Simulation summary

Compound, Case, Functional, Remark, Result
"CoSi2(111) (bare, Si-Co-Si termination)", "surface Co atom (bonded to 7 Si, and to Br of the adsorbate; 0.5 Å below the adsorbate-free surface's top heavy atom; one of 2 alike) beside reacted SiBr4 (split into Br2Si (on Co and Si) and 2 × Br (on Co and Si)), coverage = 0.91/nm2", RPBE ΔSCF on r²SCAN+rVV10 geometries, "its lab check passed, but had no case like this; other products may be lower", ΔBE(Co 2p3/2) vs. the substrate peak -0.26 eV
monoclinic HfO2 (-111) surface after fluorination (18.3 × 10¹⁴ F atoms/cm²), "Co atom (bonded to 7 C) of intact adsorbed CoCp(CO)2, coverage = 0.76/nm2", r²SCAN ΔSCF on r²SCAN+rVV10 geometries, "not checked against measurements; the surface is metastable, as it has a lower form; a bond of the surface opens; less sure for a transition metal in a compound", Co 2p3/2 chemical shift referenced to Co bonded to 7 C in gaseous cyclopentadienylcobalt dicarbonyl 0.43 eV; initial-state part of the Co 2p3/2 shift (relative to Co bonded to 7 C in gaseous CoCp(CO)2) 1.42 eV; final-state (screening) part of the Co 2p3/2 shift (relative to Co bonded to 7 C in gaseous CoCp(CO)2) -0.99 eV
clean Co(0001) surface, "surface Co atom (bonded to 9 Co, and to C of the adsorbate; 0.1 Å above the adsorbate-free surface's top heavy atom; one of 3 alike) beside the adsorbed product of the step Mo(CO)6 → Mo(CO)5* + CO*, coverage = 1.19/nm2", r²SCAN ΔSCF on r²SCAN+rVV10 geometries, "its lab check passed, but had no case like this; the product may have lower forms; about the mean of a spin-split line", ΔBE(Co 2p3/2) vs. the substrate peak -0.11 eV; initial-state contribution to the substrate-referenced cobalt 2p3/2 binding-energy shift -0.14 eV; final-state contribution to the Co 2p3/2 core-level shift relative to the substrate peak 0.03 eV
bare GaN (10-10) substrate, "Co atom (bonded to 7 C, and to Ga of the surface) of intact adsorbed CoCp(CO)2, coverage = 1.01/nm2", PBEsol ΔSCF on r²SCAN+rVV10 geometries, not checked against measurements; less sure for a transition metal in a compound, Co 2p3/2 chemical shift referenced to Co bonded to 7 C in gaseous cyclopentadienylcobalt dicarbonyl -1.02 eV